Computed values

Task: estimate the B3LYP-D4/C-PCM result for the second intermediate in the aqueous cleavage of the Si-N bond of Si(NHSiH3)2(NH2)-NH2 (a cluster model of silicon nitride) by HF (3 further explicit waters, etchant at 1 mol/L, associative path; at this point: adduct).
Answer: distance between the central Si and the leaving N 1.990 Å, Si-F bond length (entering group) 1.740 Å and angle θ between the newly formed bond and the bond to the leaving group (LG) 180 deg

Q: What does r2SCAN+rVV10 give for a free-standing ZrO2 slab (parent phase: polar orthorhombic Pca21, orientation: (011), cation layers: 8) (polarization along c, 1 NH2⁻ adsorbed on the positive surface and 1 H⁺ on the negative surface per 38 Å² cell) (remark: not checked against measurements)?
A: The effective coordination number in cation layer 7, counted from the positively polarized surface is 6.8 and the effective coordination number in cation layer 8, counted from the positively polarized surface is 5.3.

Task: estimate the B2GP-PLYP-D3(BJ)//ωB97X-D3(BJ) result for the gas-phase dissociative electron attachment e⁻ + ZnMe(NHtBu) → ZnMe + NHtBu⁻ (remark: not checked against measurements).
Answer: thermodynamic threshold energy at 0 K 2.66 eV

Task: estimate the HSE06 on r2SCAN geometries result for an In atom (with a share of the trapped electrons; neighbours O at 2.06, 2.21 and 2.24 Å; nearest metal In at 2.84 Å; 4.22 Å from the defect) at interstitial H (charge -1; as a hydroxyl; nearest metals Zn at 2.4 Å, In at 2.6 Å, In at 2.6 Å, In at 3.0 Å and In at 3.0 Å) in amorphous In-Ga-Zn oxide (In:Ga:Zn = 4:2:3) (remark: such values missed their lab check, which had only other elements; a learned potential made the glass; it may ionize in a larger cell; metals trap two of the electrons, and in HSE06 such forms are almost never as stable as charge +1; includes a lasting rearrangement of the glass).
Answer: nuclear quadrupole interaction constant C_Q(¹¹⁵In) -411 MHz and quadrupole asymmetry parameter η 0.68

Task: estimate the harmonic transition-state theory on r2SCAN+rVV10//rev-vdW-DF2 result for the elementary step CHCO* + * → CH* + CO* on Ru(10-11) (remark: the same calculation in rev-vdW-DF2 missed its lab check on barriers).
Answer: log10 k_fwd (s⁻¹) at 200 °C 8.0, log10 k_fwd (s⁻¹) at 300 °C 9.0, log10 k_fwd (s⁻¹) at 400 °C 9.6 and common logarithm of the rate constant of the back reaction in s⁻¹ per site, at 300 °C and unit coverages -3.0

Task: estimate the PBE0-D3(BJ)/SMD//B3LYP-D4 result for the aqueous reaction HF + H16Si10 (SMILES [SiH2]1[SiH]2[SiH2][SiH]3[SiH2][SiH]1[SiH2][SiH]([SiH2]2)[SiH2]3) → H17FSi10 (SMILES F[SiH]1[SiH2][SiH]2[SiH2][SiH]([SiH3])[SiH2][SiH]([SiH2]1)[SiH2]2) (1 M undissociated species in pure water, implicit solvent only) (remark: checked against only a few measurements; the continuum hydrates HF too weakly).
Answer: change in Gibbs energy on reaction at 25 °C -34.9 kJ/mol

Q: What does r²SCAN give for a Zn atom (bonded to 4 O; 2.48 Å from the defect) at interstitial H (charge +1; as a hydroxyl; nearest metals Zn at 2.4 Å, Zn at 2.5 Å, Zn at 2.5 Å, In at 2.7 Å and Ga at 2.9 Å) in InGaZnO4 in the amorphous phase (remark: not checked against measurements; a learned potential made the glass; without the cell's charged background, about 0.2 eV higher per unit of positive charge; with the core hole its sign may differ)?
A: The initial-state Zn 1s core-level shift (CLS) from the mean Zn binding energy in the defect-free film is -0.09 eV and the initial-state chemical shift of the Zn 1s XPS binding energy from the same atom's defect-free value is 0.34 eV.

Task: estimate the binary-encounter-Bethe (BEB) theory on Hartree-Fock orbitals with an ωB97M-V threshold result for gaseous Zr(vinyl)Cl3 (name: trichloro(vinyl)zirconium) (remark: not checked against measurements; Hartree-Fock's electronic state may differ from DFT's).
Answer: Maxwellian EII rate coefficient at kT_e = 2 eV 2.6e-16 m³/s, Maxwellian EII rate coefficient at kT_e = 3 eV 2.7e-15 m³/s, Maxwellian EII rate coefficient at kT_e = 5 eV 2.1e-14 m³/s and Maxwellian EII rate coefficient at kT_e = 10 eV 1.2e-13 m³/s

Task: estimate the r2SCAN+rVV10 result for one Li adatom on unsupported monolayer graphene bearing a divacancy in the 555-777 configuration (at the site where it adsorbs) (remark: this method missed its lab check).
Answer: vertical distance from the sheet midplane 1.57 Å

Q: What does transition-state theory on rev-vdW-DF2//r2SCAN+rVV10 give for the reaction Ru(dmbd)(CO)3 → Ru(dmbd)(CO)2* + CO* (Ru(dmbd)(CO)3 = tricarbonyl(2,3-dimethylbutadiene)ruthenium) at a full inhibitor layer of pyridine (bound by pyridine → C5H4N* + ½ H2; 4.7 per nm²), less one molecule per cell, on bare Cu(111) (1.48 nm² cell, gas at 10 Pa) (remark: not checked against measurements; an unconfirmed saddle; with estimated vibrations)?
A: The E_a(from adsorbed state, 250 °C) in the Arrhenius rate law is 2.18 eV, the log10 of the rate constant from the adsorbed state in s⁻¹ at 250 °C is -9.9, the log10 of the reverse rate constant in s⁻¹ at 250 °C is -1.4 and the log10 of the gross forward rate per site in s⁻¹ at 250 °C, not corrected for the reverse reaction is -17.9.

Q: What does optB88-vdW//rev-vdW-DF2 give for the reaction CHNH* → CNH* + H* on Si-terminated C54-TiSi2(111) (remark: not checked against measurements; the surface itself rearranges)?
A: The reaction energy for separately adsorbed reactants and products is 0.84 eV.

Task: estimate the transition-state theory on r2SCAN+rVV10 (no better than guessing on published processes) result for the initial uptake of HfCl4 after the inhibitor 3-hexyne (100 Pa; a full layer wherever it stays) on clean Cu(111) vs. amorphous SiO2 with 4.1 OH/nm² (P_prec = 10 Pa) (remark: this method missed its lab check on sticking probabilities; first steps on ideal surfaces, not a film's selectivity; one patch of a glass that a learned potential made; the limits are for a further step that takes 1 s or no time; the slab has a lower form; this approach missed its lab check on selectivity; uptake on Cu(111) is rough).
Answer: lower limit of log10 r_uptake(Cu(111)) − log10 r_uptake(SiO2) at 250 °C -10.5, lower limit of log10 r_uptake(Cu(111)) − log10 r_uptake(SiO2) at 350 °C -11.3, upper limit of log10 of the uptake rate on Cu(111) over that on SiO2 at 250 °C -0.1 and upper limit of log10 of the uptake rate on Cu(111) over that on SiO2 at 350 °C -0.3

Q: What does r2SCAN + Boltzmann transport with a constant mean free path give for LaNiBN (space group P4/nmm) (crystal structure from r2SCAN) (remark: this method missed its lab check)?
A: The ordinary low-field Hall coefficient R_H for B ∥ a at 295 K (negative for electrons) is -2.99 ×10⁻¹⁰ m³/C, the low-field ordinary Hall coefficient R_H at 295 K for B ∥ c is -0.077 ×10⁻¹⁰ m³/C and the directionally averaged low-field Hall coefficient R_0 at T = 295 K is -2.02 ×10⁻¹⁰ m³/C.

Task: estimate the HISS + transition-state theory with r2SCAN prefactors result for an O vacancy in amorphous In-Ga oxide (In:Ga = 2:1) (180-atom sample no. 6) (remark: a learned potential made the glass; not checked against measurements; the highest saddle's energy is only estimated; corrected for the glass's own relaxation).
Answer: defect diffusivity at 100 °C in charge state +2, as log10(D in cm²/s) -24.8, defect diffusivity at 200 °C in charge state +2, as log10(D in cm²/s) -19.7, defect diffusivity at 300 °C in charge state +2, as log10(D in cm²/s) -16.4 and defect diffusivity at 400 °C in charge state +2, as log10(D in cm²/s) -14.1

Q: What does r2SCAN ΔSCF on r2SCAN+rVV10 geometries give for a C atom (bonded to 2 H, C and Al; C-C 1.53 Å, C-Al 1.97 Å; one of 2 alike) of intact adsorbed AlEt3 on α-cristobalite SiO2(101) with OSiMe3 and OH coverages of 2.4 and 2.4 nm⁻² (coverage = 0.61/nm2) (remark: its lab check passed, but had no case like this; one of several forms of this termination)?
A: The C 1s BE (vs. E_vac of the adsorbate-free surface, one-point calibration to experiment) is 287.52 eV.

Task: estimate the HSE06 result for oxygen vacancy with incorporated hydrogen near the interface between amorphous SiO2 and the amorphous InGaZnO4 beneath it (depth in a-InGaZnO4 = 2.2 Å, relative to interface 1) (remark: one site in one model; the passivant doesn't stay bonded at the defect).
Answer: total spin moment in charge state +1 0.00 Bohr magnetons, d_min of the H atom (bond to O, q = +1) 0.972 Å and IAO charge of the H atom, charge state +1 0.37 e

Q: What does harmonic transition-state theory on rev-vdW-DF2 give for the reaction AlH(CH3)2Cl* + TiCl3* → Al(CH3)2Cl* + TiHCl3* on Al-terminated γ-TiAl(110) (remark: this method missed its lab check on barriers; a bond is so stretched that an adsorbate may be little more than its pieces; the barrier may be far too high, as the path may not begin at the reactant's lowest pose; the path may not begin at the reactant's pose; no saddle, as the path falls straight to the products)?
A: The 200 °C forward rate constant per site at unit coverages, log10(k/s⁻¹) is 7.0, the 300 °C forward rate constant per site at unit coverages, log10(k/s⁻¹) is 8.0 and the 400 °C forward rate constant per site at unit coverages, log10(k/s⁻¹) is 8.7.

Task: estimate the r2SCAN+rVV10 result for tricarbonyl(cycloheptatriene)molybdenum adsorbed on a full inhibitor layer of butanal (bound by butanal → C4H7O* + ½ H2; 5.6 per nm²) on clean TiN(100) (A = 1.78 nm² per cell) (remark: not checked against measurements; its electronic state is in doubt).
Answer: non-dissociative adsorption energy (negative if bound) -0.61 eV

Q: What does HISS give for a Si dangling bond (backed by two N and one O) with added Cl near the interface of Si4O5N2 on Si(001) (depth in a-Si4O5N2 = 4.1 Å, relative to interface 1) (remark: one site in one model; the site was built around H, so may be tight; a lower structure may be missing; not checked against measurements)?
A: The E_b(Cl) at constant q = 0 (vs. free Cl atom, E_b > 0 means bound) is 2.45 eV, the binding energy referenced to a single Cl atom in vacuum (p-type limit with E_F at the Si VBM, positive for exothermic binding) is 2.40 eV, the binding energy relative to an isolated Cl atom with the Fermi level at Si midgap (positive = bound) is 2.45 eV and the binding energy relative to an isolated Cl atom with the Fermi level at the Si conduction band minimum (positive = bound) is 2.45 eV.

Q: What does LDA give for O-deficient t-ZrO2 (P42/nmc) with 1.56% of O sites vacant and uncompensated (fully relaxed Zr32O63 supercell) (remark: not checked against measurements)?
A: The shortest pseudocubic lattice parameter is 5.029 Å, the intermediate pseudo-cubic cell parameter is 5.029 Å and the longest pseudocubic lattice constant is 5.108 Å.

Q: What does r2SCAN+rVV10 give for wurtzite GaN alloyed with Sc at 50% of the cation sites (film orientation (0001), 0% biaxial strain, Ga24Sc24N48 simulation cell, one quasi-random structure)?
A: The crystal volume per cation-sublattice site is 25.26 Å^3, the c/a lattice parameter ratio is 1.507, the average internal parameter u is 0.3997 and the average biaxial film stress σ_f (compressive negative) is 0.0 GPa.

Task: estimate the ωB97M-V//ωB97X-D3(BJ) result for gaseous Ru(acac)2 (name: bis(acetylacetonato)ruthenium) (remark: not checked against measurements).
Answer: vertical ionization energy 6.85 eV, IP_ad 6.55 eV, vertical EA 0.90 eV, adiabatic EA 0.97 eV and VDE of the anion 0.96 eV

Task: estimate the PBEsol result for a cluster of 4 Ru atoms on a WS2 monolayer (most stable cluster geometry obtained, surface reaction not included) (remark: the same calculation in r2SCAN+rVV10 missed its lab check).
Answer: E_b/n relative to isolated adatoms (positive = attractive) 1.37 eV, energy required to detach a single atom from the cluster onto the bare surface as an isolated adatom 2.11 eV, energy per atom relative to the bulk metal 2.94 eV and cluster binding energy per atom with respect to atoms in vacuum (> 0 if bound) 4.83 eV

Q: What does r²SCAN give for an O atom (bonded to 2 Ga and 1 Zn; 3.96 Å from the defect) at an O vacancy (charge 0; the missing O was bonded to 1 In and 2 Ga; nearest metals In at 1.6 Å, Ga at 1.7 Å, Ga at 2.1 Å, Ga at 3.5 Å and Ga at 3.7 Å) in amorphous In-Ga-Zn-O (In:Ga:Zn = 1:2:1) (remark: such values missed their lab check; a learned potential made the glass)?
A: The C_Q(¹⁷O) is 3.15 MHz and the quadrupole asymmetry parameter η is 0.28.